According to HSE06, TiHf2S6 [P-31m] has a computed smallest direct gap of 2.039 eV.

At the r2SCAN level, intermetallic Sc6FeRu8Sn3 [Cm] (pair in the close arrangement) shows a density of states within about 0.4 eV of the Fermi level of 0.581 states/eV per atom, a spin polarisation near the Fermi level of -7.27 %, a net spin moment of the cell of 4.873 μB and a largest spin moment on one atom of 2.853 μB.

At the HSE06 level, the (110) surface of MnFePtNi3 [P4mm] (5.6 Å film) (remark: doubtful: it includes the strain energy of another functional's geometry) shows a surface energy of 1.68 J/m2.

At the r²SCAN+rVV10 level, an iridium dopant on a cobalt site (Ir_{Co}) in intermetallic RuCo2CuAl4 [C2/m] (on 1 of 8 sublattice sites) shows a density of states within about 0.4 eV of the Fermi level of 0.341 states/eV per atom.

At the PET-OMat-S (machine-learned potential) level, intermetallic Nb2RhAl3 [P6_3/mmc] shows a lowest optical phonon at the zone centre (negative if imaginary) of 109.6 cm⁻¹.

According to r2SCAN, a bromine dopant on a tellurium site (Br_{Te}) (next to 3 Ba, 2 Ca and 1 Sr) in barium strontium calcium telluride Ba2SrCaTe4 [P2/m] (on 1 of 16 sublattice sites) has a substitution energy of 0.13 eV.

At the r²SCAN+SOC level, A15 Ta3Au [Pm-3n] (remark: doubtful: the average over energy may be far from the value at the Fermi level itself, and can even change the other way) shows a density of states within about 0.4 eV of the Fermi level of 1.019 states/eV per atom.

According to r²SCAN+rVV10, a freestanding sheet of PbGeI4 [C2/m] (thickness of 4 layers) has a computed band gap of 2.40 eV.

At the PBEsol level, D024 Pt3Zr(0001) (11.5 Å thick film) shows a work function of 5.06 eV.

At the r²SCAN+SOC level, Sr substituting for Ba in BaCuSi2P3 [P21/m] (1 in 6) (remark: doubtful: it includes the strain energy of another functional's geometry) shows a substitution energy of 0.43 eV.

According to MACE-MPA-0 (machine-learned potential), intermetallic Ti2ZnSn [I4/mmm] has a shear modulus (Hill average) of 58.95 GPa, a Young's modulus (Hill average) of 150.8 GPa, an elastic constant C11 of 159.6 GPa, an elastic constant C12 of 80.50 GPa, an elastic constant C13 of 94.22 GPa and an elastic constant C33 of 171.4 GPa.

At the rev-vdW-DF2 level, intermetallic TaPd2Cu(100) [I4/mmm] (5.8 Å thick film) shows a computed band gap of 0.00 eV.

According to r2SCAN, Mn substituting for Mg in Mg2Pt [I4/mcm] (1 in 16) has a density of states within about 0.4 eV of the Fermi level of 0.298 states/eV per atom, a spin polarisation near the Fermi level of -4.70 %, a net spin moment of the cell of 4.483 μB and a largest spin moment on one atom of 4.306 μB.

According to PBEsol, a (110) film of Pd4AuCu (about 12 Å thick, with Ag for the outermost Au) has a mean distance to the nearest neighbour of 2.647 Å, a height between the outermost atoms of 10.05 Å and a distance from a replaced site to the nearest atom of the rest of the film of 2.779 Å.

According to BLYP, ZnCs2P2Se6 [P-1] has a computed widest gap near the Fermi level of 2.096 eV and a computed gap between filled and empty levels of 2.096 eV.

According to PBEsol, LuHOSe(010) [P2_1/m] (7.8 Å thick film) has an electron affinity of 2.38 eV.

According to LDA, a bismuth dopant on a silicon site (Bi_{Si}) (5-fold site) in calcium copper silicide CaCu4Si3 [P4/mmm] (on 1 of 12 sublattice sites) has a density of states within about 0.4 eV of the Fermi level of 0.340 states/eV per atom.

At the SCAN+rVV10 level, CuGe3As4(110) [Pmn2_1] (10.4 Å thick film) shows an electron affinity of 4.65 eV.

According to r²SCAN+rVV10, a ruthenium dopant on a sulfur site (Ru_{S}) in β-GaS (on 1 of 16 sublattice sites) has a net spin moment of the cell of 2 μB and a largest spin moment on one atom of 1.756 μB.

According to PBEsol, the (10-10) surface of potassium bromide KBr3 [R-3m] (10.7 Å thick film) has a surface energy of 0.12 J/m2.

According to r2SCAN, a neutral Al vacancy (site 3 of 9) in InAl9Sb10 [P1] (40-atom cell) has a computed widest gap near the Fermi level of 1.094 eV and a computed gap between filled and empty levels of 0.000 eV.

According to HSE06+D3, Al4SeS3Cl4 [P3m1] has an elastic constant C44 of 2.50 GPa, an energy of mixing from AlSCl and AlSeCl in the P3m1 structure of 1.898 meV/atom and a Poisson's ratio (Hill average) of 0.275.

According to HSE06+D3(BJ), a freestanding sheet of hafnium titanium tin sulfide Hf2TiSnS8 [C2/m] (thickness of 2 layers) has an electron affinity of 5.57 eV.

At the SevenNet-l3i5 (machine-learned potential) level, the hafnium silver antimonide Hf6AgSb2 [P-62m] (remark: without LO-TO splitting) shows a highest zone-center phonon frequency of 171 cm-1.

At the PET-OMat-S (machine-learned potential) level, the titanium zirconium molybdenum sulfide Ti2ZrMoS8 [C2/m] (remark: doubtful: it includes the strain energy of another functional's geometry) shows a formation energy of -1.14 eV/atom.

According to r2SCAN, AlGa4P3As2(11-20) [R3m] (5.9 Å thick film) has an electron affinity of 4.90 eV.

According to PBEsol, intermetallic ZrMnZn3Cu [R3m] has a net magnetic moment of 0.33 μB/atom.

At the PBEsol level, the (100) surface of molybdenum phosphide MoP2 [Cmc2_1] (6.2 Å thick film) shows a density of states within about 0.2 eV of the Fermi level of 0.768 states/eV per atom.

At the rVV10 level, a sheet of VSn3S3Se5 [Pm] (2 layers) shows a work function of 5.70 eV.

At the r2SCAN level, Hg3Cd5S4Se4 [R3m] shows a lattice constant a of 4.257 Å and a lattice constant c of 83.55 Å.

According to r2SCAN, the (0001) surface of Fe5Al2 [R-3m] (11.6 Å film) has a work function of 4.05 eV.

At the PBEsol level, Ca3SiS [Imma] shows an elastic Debye temperature of 310.9 K.